V_O with added F near the a-Al<sub>2</sub>O<sub>3</sub>/a-In<sub>3</sub>GaZn<sub>2</sub>O<sub>8</sub> interface, 0.4 Å into the amorphous Al2O3 from interface 2; r2SCAN meta-GGA (remark: one site in one model; includes a wider rearrangement of the stack; not checked against measurements); F binding energy at fixed charge state q = +1 (free-atom reference, positive = bound) 6.56 eV
wurtzite Al0.75Sc0.25N with La on 16.7% of the cation sites, (0001) film at +3% biaxial strain, one quasi-random Al28Sc12La8N48 cell; r²SCAN+rVV10; effective coordination of Al atoms 3.9; mean bond length of aluminum atoms 1.937 angstrom; effective coordination of La atoms 4.3; mean bond length of lanthanum atoms 2.383 angstrom; effective coordination of Sc atoms 4.0; mean bond length of scandium atoms 2.125 angstrom
gaseous TaF4(OSiMe3), name: tetrafluoro(trimethylsiloxo)tantalum; ωB97M-V//ωB97X-D3(BJ) (remark: not checked against measurements); IE_v 11.10 eV; AIE (cation rearranges) 9.62 eV; adiabatic electron affinity EA_ad 0.81 eV; VDE of the anion 2.24 eV
In DB (neighbors: 2 As, 1 O) near the Al<sub>2</sub>O<sub>3</sub>/InAs(001) interface (In-terminated InAs), 0.7 Å into the InAs from interface 2, the lower cation-terminated (001) face of InAs against Al2O3, total charge 0, reaction: In• + H2 → In-H + H; r2SCAN meta-GGA (remark: one path at one site in one model; the released atom ends up bonded, not free; not checked against measurements); back-reaction barrier, E<sub>b</sub>,rev 0.09 eV
β-Ga<sub>2</sub>O<sub>3</sub> (space group C2/m, #12), P-on-Ga substitution, charge +2, at a 4-fold site of Ga, Cs symmetry, local vibrational mode: the 2nd highest of 4; HSE06 at r²SCAN's lattice (remark: its lab check passed, but had no case like this); harmonic vibrational frequency 987 cm-1
interstitial oxygen in an m-HfO<sub>2</sub>(001) stack contacted on both sides by TiN(111) electrodes, 0.9 Å from the electrode's outer plane at interface 1, 6.3×10¹³ per cm²; r2SCAN meta-GGA (remark: one site in one model); electron transfer to the electrode from the defect (QTAIM/Bader), number of electrons -0.80; d<sub>min</sub> of the O atom (bond to Hf) 1.97 angstrom; Q<sub>Bader</sub>(O) -1.35 e
elementary step *HCN → *CN + *H on the Si/Ti-terminated (131) facet of TiSi<sub>2</sub> (C54 structure, a < b < c); RPBE//rev-vdW-DF2; transition-state energy relative to the gas-phase reactant -0.65 eV
P-doped 4H-SiC (P6₃mc, 0.781% of Si sites substituted, 3.8×10²⁰ cm⁻³), periodic array of neutral dopants, site beside 4 C (quasi-cubic), at the undoped r2SCAN lattice, site symmetry 3m, no spin-orbit coupling; r2SCAN meta-GGA (remark: not checked against measurements; another form is close in energy, and other methods may prefer it); number of conduction-band electrons per donor 1
wurtzite-phase Al<sub>0.67</sub>Sc<sub>0.33</sub>N (0001) layer between two grounded Ti-terminated TiN (111) contacts, 8 cation planes thick, ordered alloy with zigzag chains of the rarer cation, rock-salt TiN strained to fit the film, abrupt single-domain model, with 1/3 N removed for each outermost cation at its top interface, polarized toward the top interface; RPBE on r²SCAN+rVV10 geometries (remark: not checked against measurements; the electrode is strained by up to 5.6%); change in the top electron barrier on going from the stoichiometric to the off-stoichiometric interface -1.11 eV
monoclinic HfO2 (space group P21/c), Co on Hf's site, net spin 2 μB at charge +1 and 3 μB at charge 0, in a metastable form at charge 0; DD-r²SCAN (remark: the same atoms are lower as another defect; the spin is unsure; a lower electronic state was found); transition level ε(1+/0) measured from the VBM 0.99 eV; transition level ε(1+/0) measured down from the CBM 5.59 eV
ZnTe (space group F-43m), interstitial Si; HSE06 hybrid DFT (remark: a lower state may be missing; a further charge may be stable; this method missed its lab check); highest stable defect charge state 2 e
amorphous 10:1:1 indium-gallium-zinc oxide, O atom (neighbours In at 2.16 Å (which has 5 O), In at 2.17 Å (4 O), In at 2.20 Å (5 O), In at 2.28 Å (6 O); 2.92 Å from the defect) at an O vacancy (charge +1; the missing O was bonded to 3 In; nearest metals In at 2.0 Å, In at 2.2 Å, In at 2.3 Å, In at 3.1 Å and In at 3.6 Å); LAK on r²SCAN geometries (remark: a learned potential made the glass; it may ionize in a larger cell; this form is never the stable one in HSE06); site-projected s spin magnetisation (PAW sphere) 0.007 electrons; atomic p spin population (PAW sphere) 0.048 electrons
clean TiN (100) facet, reaction Mo(PhEt)2 → Mo(PhEt)* + PhEt* (Mo(PhEt)2 = bis(ethylbenzene)molybdenum) at a full inhibitor layer of acetic acid (bound by AcOH → C2H3O2* + ½ H2; 5.6 per nm²), 1.78 nm² cell, gas at 10 Pa; transition-state theory on optB88-vdW//r²SCAN+rVV10 (remark: not checked against measurements; from a constrained structure, not a true saddle; its electronic state is in doubt; with estimated vibrations); log10[k(250 °C)/s⁻¹] for the adsorbed precursor state reacting -52.5
Co-doped monoclinic Hf<sub>0.5</sub>Zr<sub>0.5</sub>O<sub>2</sub> (P21/c) with Co on 6.25% of cation sites and charge-compensating vacancies on 3.12% of O sites, stress-free, one quasi-random Hf15Zr15Co2O62 cell; r²SCAN+rVV10 (remark: not checked against measurements); isotropic aggregate bulk modulus, (K<sub>V</sub> + K<sub>R</sub>)/2 191 GPa; shear modulus (Voigt–Reuss–Hill average) 90 GPa
HI/ε-TaN(10-11) (N-terminated surface); rev-vdW-DF2 (remark: this method missed its lab check; some starts fell apart, so it may be short-lived); surface binding energy of the adsorbate, E<sub>b</sub> (negative if bound) -1.12 eV
gaseous OsO3, name: osmium trioxide; ωB97M-V without VV10//ωB97X-D3(BJ); dipole moment 0.00 D; mean electronic polarisability at zero frequency 6.50 Å3
formation of [Co(HO<sub>2</sub>)(H<sub>2</sub>O)<sub>5</sub>]²⁺ from [Co(H<sub>2</sub>O)<sub>6</sub>]³⁺ and HO<sub>2</sub>⁻ in aqueous solution with release of H<sub>2</sub>O, ligand, in any protonation state: peroxide; PBE0-D3(BJ)/SMD//B3LYP-D4 with 12 explicit outer waters (remark: the same calculation in ωB97M-V/SMD missed its lab check; the method's mean absolute error on like measurements is 2.2 log units; a ligand is largely a radical, so the oxidation state is only formal); log10 of the stability constant at 25 °C 22.5
clean germanium (001) surface with a 2×1 reconstruction, reaction AsH3(g) → AsH2* + H* (dissociative adsorption; AsH2 goes to the Ge atom and H to the Sn atom) at neighbouring atoms of two dimers in one row (bare Ge and bare Sn), 2.56 nm² cell; r²SCAN+rVV10; R(As-Ge) in the transition-state geometry, new bond 2.45 angstrom; R(H-Sn) in the transition-state geometry, new bond 1.97 angstrom; TS bond length of the As–H bond that is cleaved 1.88 angstrom; lower bound on the imaginary vibrational wavenumber of the transition state 731 cm-1
post-reaction complex in the gas-phase reaction of Si(OCH<sub>3</sub>)<sub>3</sub>(CH<sub>2</sub>CH<sub>2</sub>CH<sub>3</sub>) with Si(O)(OSiH<sub>3</sub>)<sub>3</sub> to give Si(OCH<sub>3</sub>)<sub>3</sub>(CHCH<sub>2</sub>CH<sub>3</sub>) and Si(OH)(OSiH<sub>3</sub>)<sub>3</sub>, doublet; second reactant: a molecular model of a non-bridging oxygen, which is an Si-O radical; surface modeled: silica; ωB97X-D3(BJ); r_C–H (bond cleaved in the reaction) 2.97 angstrom; Mayer bond order for the carbon–hydrogen bond that undergoes cleavage in the reaction 0.00; d(O–H) for the bond formed by the reaction 0.98 angstrom; O–H Mayer BO (bond made in the reaction) 0.90
reaction TaOCl<sub>2</sub>(g) + e⁻ → TaCl<sub>2</sub>⁺(g) + O(g) + 2e⁻; B2GP-PLYP-D3(BJ)//ωB97X-D3(BJ) (remark: not checked against measurements); thermochemical reaction threshold ΔE(0 K) 15.97 eV
cleavage of the SiCl<sub>2</sub>–PH<sub>3</sub> bond in gas-phase SiCl<sub>2</sub>(PH<sub>3</sub>); r²SCAN-D4//ωB97X-D3(BJ) (remark: not checked against measurements); bond dissociation energy (BDE) at 0 K 0.41 eV
amorphous InGaZnO4 of low density (4.75 g/cm³), Zn atom (bonded to 4 O; 2.88 Å from the defect) at interstitial H (charge -1; as H on metal; nearest metals Zn at 1.7 Å, In at 2.1 Å, Zn at 2.9 Å, In at 2.9 Å and Ga at 3.3 Å); LAK on r²SCAN geometries (remark: such values missed their lab check; a learned potential made the glass; usually not the lowest form at this charge); ⁶⁷Zn NQCC (C_Q) 30.8 MHz
amorphous 3:1:2 indium-gallium-zinc oxide, O atom (bonded to 3 In and 1 Zn; 3.88 Å from the defect) at an O vacancy holding one H (charge -1; as H on metal; the missing O was bonded to 2 In and 1 Ga; nearest metals Ga at 1.8 Å, In at 2.2 Å, In at 2.4 Å, Ga at 3.4 Å and Zn at 3.5 Å); r2SCAN meta-GGA (remark: not checked against measurements; a learned potential made the glass; it may ionize in a larger cell; metals trap two of the electrons, and in HSE06 such forms are almost never as stable as charge +1; without the cell's charged background, about 0.2 eV higher per unit of positive charge; with the core hole its sign may differ); O 1s binding energy shift in the initial-state approximation, relative to the O mean in the pristine film 0.00 eV; initial-state O 1s core-level binding energy shift relative to the same atom in the defect-free structure -0.38 eV
the gas-phase addition RuOF4 + H2 → RuH(OH)F4; PW6B95-D3(BJ)//ωB97X-D3(BJ) (remark: not checked against measurements; spin-contaminated); ΔH‡(298 K) relative to separated reactants on the singlet surface 201.6 kJ mol⁻¹
initially bare MgO(100), after adsorbing 5.7 HCl per nm², 1.41 nm² cell; r²SCAN+rVV10 (remark: a rebuilt layer, which a real surface needn't reach; from a provisional projection); mean ICOHP in the starting surface of the oxygen–magnesium back bonds that remain intact, surface O subsequently bonded to 1 added H -1.45 eV; final-state average ICOHP of the unbroken back bonds to Mg of surface O atoms having 1 added H neighbours -1.13 eV
rutile O<sub>2</sub>Sn, H at an interstitial site, charge +1; HSE06 hybrid DFT; distance between H and its nearest O neighbour 0.98 angstrom; spring constant for stretching between hydrogen and the closest oxygen atom 41.5 eV/Å²; 2nd shortest H-O interatomic distance around H 2.08 angstrom; bond-stretching force constant between hydrogen and its 2nd closest oxygen atom -1.6 eV/Å²; distance from H to each of its 3rd to 4th closest O neighbors 2.32 angstrom; k<sub>stretch</sub>(H–O) for the 3rd–4th nearest O -0.6 eV/Å²
interstitial Sc in amorphous Si<sub>3</sub>N<sub>4</sub>, charge 0, mean over cells' lowest sites; DD-PBE0 on r²SCAN geometries (remark: not checked against measurements; a learned potential made the glass; the guest binds to a flaw of the glass in some cells; charge or spin leaves the guest in some cells; the glass settled further in some cells); incorporation energy relative to an isolated Sc atom -4.97 eV
wurtzite CdSe, Gd-on-Cd substitution; HSE06 hybrid DFT; minimum Gd–Se interatomic distance in charge state +1 2.75 angstrom; Gd off-site displacement, q = +1 0.07 angstrom
bare Ru(0001), reaction C2H5O* → C2H5* + O* at a full inhibitor layer of ethanol (bound by EtOH → C2H5O* + ½ H2; 5.7 per nm²), 1.57 nm² cell; r²SCAN+rVV10 (remark: the reference surface relaxed to a lower form); QTAIM charge of the reacting Ru atom at the transition state 0.20 e; QTAIM charge of the reacting C atom at the transition state 0.03 e; QTAIM charge of the reacting O atom at the transition state -0.90 e
orthorhombic AlPdY (space group Pnma, #62), r2SCAN structure, axes b < a < c; r2SCAN meta-GGA; G/A (ballistic) across (111) 0.411 ×10¹⁵ S/m²
cubic AlRh (space group Pm-3m, #221), Al lattice sites left vacant at random, 6.1 per 100 lattice sites, or 12% of the Al sites; DFT (PBEsol); closest Al···Al contact 2.81 angstrom; d<sub>min</sub>(Al–Rh) 2.45 angstrom; closest Rh···Rh contact 2.58 angstrom
one Cl atom on free-standing graphene with a six-atom hole (one ring) whose 6 rim atoms each carry one H, where it lands; r²SCAN+rVV10; d<sub>⊥</sub> from the sheet midplane 1.77 angstrom; Bader charge on Cl -0.72 e; magnetic moment in the PAW sphere of Cl 0.00 μB; smallest separation between the guest chlorine and any hydrogen atom of the host sheet 2.47 angstrom; largest shift in position of a sheet atom 0.10 angstrom; total magnetic moment μ<sub>tot</sub> (spin contribution) 0.00 Bohr magnetons